Simulation summary

Within RPBE at r²SCAN's lattice, interstitial N in β-Si3N4 (space group P63/m) (charge +2, Cs symmetry, local vibrational mode: the only one, mainly a stretch of N-N) is found to have a mode frequency (harmonic) of 1866 cm-1.
The reaction O-H* + Hf(OiPr)4 → O-Hf(OiPr)3* + iPrOH (Hf(OiPr)4 = tetraisopropoxohafnium) at a full inhibitor layer of acetic acid (bound by AcOH + OH* → C2H3O2* + H2O; 3.4 per nm²) on amorphous SiO₂ with 4.1 OH/nm² (1.45 nm² cell) was studied in HSE06-D3(BJ)//r²SCAN+rVV10 (remark: not checked against measurements; from a constrained structure, not a true saddle; one patch of a glass that a learned potential made; the slab has a lower form; the true top may be higher), where its energy of the transition state with respect to the separated reactants equals -0.56 eV, its activation barrier relative to the adsorbed state equals 0.88 eV and its TS energy on the inhibited surface relative to that on the uninhibited surface, each at its best site equals 0.78 eV.